| Crystal | Space group | Theory | Result |
|---|---|---|---|
| InPuSnCl6 | P42nm | r2SCAN+U | mean In Bader volume 31.1 Å3; mean Pu Bader volume 21.0 Å3; mean Sn Bader volume 23.1 Å3; mean Cl Bader volume 35.4 Å3 |
| Pt$_2$ZnGa | P4/mmm | r2SCAN | mean Pt Bader volume 18.3 Å3; mean Zn Bader volume 10.1 Å3; mean Ga Bader volume 10.9 Å3 |
| PdAl$_2$Cl$_8$ | P2$_1$/c | r2SCAN+rVV10 | mean Pd Bader volume 18.2 Å3; mean Al Bader volume 4.6 Å3; mean Cl Bader volume 32.6 Å3 |
| orthorhombic K2TlAgBr5 | Cmc21 | r2SCAN+rVV10 | mean K Bader volume 21.6 Å3; mean Tl Bader volume 25.4 Å3; mean Ag Bader volume 22.9 Å3; mean Br Bader volume 37.6 Å3 |
| YNiSn | Pnma | r2SCAN | mean Y Bader volume 15.9 Å3; mean Ni Bader volume 18.8 Å3; mean Sn Bader volume 26.0 Å3 |
| SrCa5Mg3 | P63/mcm | r2SCAN | mean Sr Bader volume 27.2 Å3; mean Ca Bader volume 21.4 Å3; mean Mg Bader volume 65.0 Å3 |
| KBi$_4$S$_6$ | Cmcm | r2SCAN+rVV10 | mean K Bader volume 20.4 Å3; mean Bi Bader volume 23.4 Å3; mean S Bader volume 29.3 Å3 |
| Au3Sn2 | P-3m1 | r2SCAN | mean Au Bader volume 23.2 Å3; mean Sn Bader volume 21.3 Å3 |